CaRu₆P₄ (No. 187), neutral ruthenium monovacancy (4-fold site), pure-element reservoirs, 33-atom supercell by HSE06 (remark: doubtful: it includes the strain energy of another functional's geometry) => defect formation energy 1.32 eV
FrPbCO3F (P-6m2), neutral Fr vacancy, 28-atom cell, from the pure elements by HSE06 (remark: doubtful: it includes the strain energy of another functional's geometry) => defect formation energy 5.02 eV
CaMg₁₁Pd (No. 2), neutral palladium-on-magnesium antisite (next to 2 Ca, 9 Mg and 1 Pd), pure-element reservoirs, 26-atom supercell by MACE-MPA-0 (machine-learned potential) => defect formation energy -1.34 eV
Ga₅AlN₄P₂ (No. 143), neutral nitrogen monovacancy (next to 1 Al and 3 Ga), pure-element reservoirs, 36-atom supercell by PBEsol (remark: doubtful) => defect formation energy 2.96 eV
Ta₃Sn (No. 123), neutral tin-on-tantalum antisite (site 1 of 2), 32-atom host supercell, Sn-rich regime by LDA (remark: doubtful: it includes the strain energy of another functional's geometry) => defect formation energy 0.72 eV
Hf2Zr2NbS10 (P-3m1), neutral S-on-Zr antisite, 45-atom cell, from the pure elements by r²SCAN+D3(BJ) => defect formation energy 6.99 eV
Ga₆PAs₅ (No. 115), neutral phosphorus-on-arsenic antisite (site 2 of 3), pure-element reservoirs, 24-atom supercell by HSE06 (remark: doubtful: it includes the strain energy of another functional's geometry) => defect formation energy -0.04 eV
SrAsH (No. 160), neutral native hydrogen interstitial, pure-element reservoirs, 36-atom supercell by PBEsol => defect formation energy 0.94 eV
Mg3Cu8Zn (Cm), neutral Cu vacancy (site 2 of 6), 36-atom cell, from the pure elements by PET-OMat-S (machine-learned potential) => defect formation energy 1.02 eV
Al₄HfZr₂C₆ (No. 160), neutral carbon monovacancy (site 4 of 6), pure-element reservoirs, 52-atom supercell by MACE-MPA-0 (machine-learned potential) => defect formation energy 1.22 eV
Ir₆Zn₅Ge (No. 65), neutral zinc monovacancy (site 2 of 3), pure-element reservoirs, 36-atom supercell by PBEsol => defect formation energy 2.98 eV
TiRuIrSn (I-4m2), neutral Ir-on-Ru antisite, 32-atom cell, from the pure elements by r²SCAN+SOC => defect formation energy -0.08 eV
Ca₂MgPd₃Sb₄ (No. 115), neutral native calcium interstitial, pure-element reservoirs, 30-atom supercell by PET-OMat-S (machine-learned potential) => defect formation energy 0.86 eV
SrAl₂As₂ (No. 194), neutral arsenic monovacancy, pure-element reservoirs, 40-atom supercell by PBEsol => defect formation energy 3.26 eV
Sc₂C (No. 166), neutral carbon monovacancy, 36-atom host supercell, Sc-rich regime by r2SCAN => defect formation energy -0.01 eV
YRhAu₂ (No. 119), neutral rhodium-on-gold antisite (site 2 of 2), pure-element reservoirs, 32-atom supercell by SevenNet-0 (machine-learned potential) => defect formation energy 0.29 eV